Simulation summary

## (110)-oriented Ir5ScTi4 surface [P4/mmm], 4.2 Å thick
DFT (PBEsol) results
N(E) within ~0.2 eV of E_F: 0.848 states/eV per atom

## At4MgSn, neutral V_At (next to 1 Mg and 2 Sn) in a sheet, 36-atom supercell
DFT (r2SCAN) results
cell spin magnetic moment: 1 μ_B
largest atomic spin magnetic moment: 0.235 μ_B

## (100)-oriented IrLaPtSi2 surface [P4/nmm], 8.4 Å thick
DFT (r2SCAN) results
average distance from each atom to its closest neighbor: 2.538 angstrom
film thickness (nucleus to nucleus): 6.568 angstrom
shortest nearest-neighbor distance: 2.347 angstrom

## BaCl4Pb [P4/mmm], neutral V_Pb, 24-atom supercell
DFT (r2SCAN) results
mean outward relaxation of the nearest neighbours around the defect: 0.275 angstrom
largest displacement magnitude among host-lattice atoms: 0.300 angstrom

## Hf3Zr3In [P63/m], neutral Hf-on-In antisite, 28-atom cell
DFT (r2SCAN) results
mean outward relaxation of the nearest neighbours around the defect: 0.010 angstrom
largest displacement magnitude among host-lattice atoms: 0.034 angstrom

## Mg2YAu [F-43m]
DFT (r2SCAN) results
remark: doubtful: the k-mesh, or the interpolation on it, may be too coarse
N(E) within ~0.4 eV of E_F: 0.458 states/eV per atom

## Co3Ir2Rh [P3m1]
MACE-MPA-0 (machine-learned potential) results
lowest zone-centre optic mode frequency (negative when imaginary): 67.29 cm⁻¹

## Al2Np [Fd-3m]
DFT (PBEsol) results
a: 7.653 angstrom
experimental value: a = 7.769 Å (MgCu2 type)

## Sb4Te3 [R-3m], P substituting for Te (3-fold site), 1 in 12
DFT (PBEsol) results
substitution energy E_sub: 0.53 eV

## K2PdSSe [Cm]
DFT (PBEsol) results
cell volume per atom: 24.9 A^3/atom

## Au3Ca2Sr [P4/mmm]
r²SCAN+SOC results
N(E) within ~0.2 eV of E_F: 0.611 states/eV per atom

## Hf2O8SnZr [P-42m]
DFT (r2SCAN) results
D_calc: 8.704 g/cm³
average distance from each atom to its closest neighbor: 2.053 angstrom
lattice constant c: 5.124 angstrom
mean bond length at the Zr site for 8-fold coordination: 2.215 angstrom
mean bond length at the Hf site for 8-fold coordination: 2.204 angstrom

## (100)-oriented Ga2InP3 surface [C2], 17.7 Å thick
DFT (PBEsol) results
electron affinity (EA): 4.11 eV

## AsB2InP2 [P3m1]
r²SCAN+SOC results
N(E) within ~0.2 eV of E_F: 0.107 states/eV per atom

## Mg3H4Si2O9 [P31m], sheet, 2 layers
DFT (LDA) results
remark: doubtful
ionization potential: 1.33 eV

## At4Ta [C2/m], I_At (site 3 of 3), 1-in-24 replacement
r²SCAN+D3(BJ) results
a: 13.72 angstrom
b: 7.893 angstrom
lattice constant c: 9.648 angstrom
avg. dopant–NN distance: 2.717 angstrom
volume change per atom: -0.149 %